Computed values

## Mg$_7$HgS$_2$Te$_6$ [Pm, No. 6]
HLE16 results
theoretical energy band gap: 1.97 eV

## Ag$_{14}$InSn [P4/mmm, No. 123], neutral Ag vacancy (VAg) (site 5 of 5), vs. pure elements, 32 atoms/cell
r2SCAN+rVV10 results
formation energy: 0.75 eV

## Nb$_2$MoGe$_6$ [C222, No. 21]
PET-OMat-S (machine-learned potential) results
heat of formation: -0.25 eV atom⁻¹

## WMo3S6Te2 [P-6m2], neutral Mo vacancy (next to 6 S), 36-atom cell
rVV10 results
remark: doubtful
net spin magnetisation per cell: 0.219 Bohr magnetons
largest atomic spin magnetic moment: 0.046 Bohr magnetons

## gupeiite (Fe$_3$Si), Rh substituting for Fe (RhFe) (next to 8 Fe), site fraction 1/24
r2SCAN-L results
density of states within about 0.4 eV of the Fermi energy: 0.868 states/eV per atom
spin polarisation near the Fermi level: -22.97 %
net spin magnetisation per cell: 43.5 Bohr magnetons
largest atomic spin magnetic moment: 2.486 Bohr magnetons

## AgF3 [Im-3], Cl substituting for F, 1 in 24
hybrid DFT (HSE06) results
density of states within about 0.4 eV of the Fermi energy: 0.198 states/eV per atom

## RbCr$_5$S$_8$ [C2/m, No. 12]
DFT (PBEsol) results
heat of formation: -0.81 eV atom⁻¹

## RbAgPtF6 [P312], O substituting for F, 16.7% O
DD-r2SCANH results
theoretical HOMO-LUMO gap: 5.578 eV
net spin magnetisation per cell: 1 Bohr magnetons
largest atomic spin magnetic moment: 0.613 Bohr magnetons